Computed values

According to r2SCAN+rVV10, CaLaIr₂ [Fm-3m, #225] has a density of states N(E) averaged over approximately EF ± 0.2 eV of 0.507 states/eV per atom and an avg. Fermi velocity vF of 7.146 10⁵ m/s.
According to HSE06, MnV₃P₂ [I4mm, #107] has a net magnetic moment μ of 0.8 Bohr magnetons per atom.
According to HSE03, CsCl-type RhIn (biaxially strained by -2% in the (001) plane) (remark: without LO-TO splitting) has a top zone-centre optical mode of 179 1/cm.
According to vdW-DF-cx, HfV3Al2C2 [P3m1] has a density of states N(E) averaged over approximately EF ± 0.2 eV of 0.510 states/eV per atom.